Simulation summary

formula, space group, case, experiment, theory, remark, result
TiZrCN, "R3m, No. 160", "B on the N site (next to 6 Ti), 25% B-doped", -, rev-vdW-DF2, -, density of states within about 0.4 eV of the Fermi level 0.287 states/eV per atom
Cu3Au-type ScPt3, -, "Li on the Pt site, 16.7% Li-doped", -, PBE, doubtful, density of states within about 0.4 eV of the Fermi level 0.317 states/eV per atom
PtPd4, R-3m, -, -, PBEsol, doubtful, density of states within about 0.4 eV of the Fermi level 1.586 states/eV per atom
Hf3As2S3, "P-62m, No. 189", -, -, PBE, -, density of states within about 0.4 eV of the Fermi level 0.179 states/eV per atom
ordered Hf0.5Ti0.5SeTe, "P3m1, No. 156", "neutral Ti on the Te site (next to 3 Ti), 24 atoms/cell", -, LDA, -, density of states within about 0.4 eV of the Fermi level 0.693 states/eV per atom
CaF2-type cobalt disilicide, -, "In on the Si site, 1/16 substitution", -, optB88-vdW, -, density of states within about 0.4 eV of the Fermi level 0.391 states/eV per atom
WReO6, Pmma, "F substituting for O (site 5 of 5), 1 in 24", -, r2SCAN, doubtful, density of states within about 0.4 eV of the Fermi level 0.148 states/eV per atom
alpha-ThSi2-type lanthanum disilicide, "I4_1/amd, No. 141", "Ga on the Si site, 1/20 substitution", -, PBE+D3(BJ), -, density of states within about 0.4 eV of the Fermi level 0.425 states/eV per atom
SnSi3C2Ge2, P3m1, -, -, r2SCAN, -, density of states within about 0.4 eV of the Fermi level 0.095 states/eV per atom
molybdenum, -, -, -, LDA, -, density of states within about 0.4 eV of the Fermi level 0.631 states/eV per atom
NbSi2C3, "I-4m2, No. 119", -, -, WC, doubtful, density of states within about 0.4 eV of the Fermi level 0.385 states/eV per atom
Fe5Si3, P63/mcm, -, "ordered moment 1.55 μB (D8_8 (Mn5Si3 type), for Fe, 0 K, 6g site)", r2SCAN, -, density of states within about 0.4 eV of the Fermi level 0.637 states/eV per atom; spin polarisation near the Fermi level -56.35 %; largest spin moment on one atom 2.169 μB